With PBE, we obtain for antifluorite K2O a calculated band gap of 1.74 eV. With SCAN, we obtain for inverse spinel MgIn2S4 (Imma) a lattice constant a of 7.641 Å, a lattice constant b of 7.564 Å and a lattice constant c of 10.698 Å.